Compound; Symmetry; Theory; Total magnetic moment per atom [μ_B/atom]
Fe2Ba3O8; C2/m; r²SCAN+U; 0.00
IrSr4O6; R-3c; r2SCAN; 0.09
GaAg2CaF8; P2/m; r2SCAN; 0.08
RuMgCa2O6; P2_1/c; r2SCAN; 0.20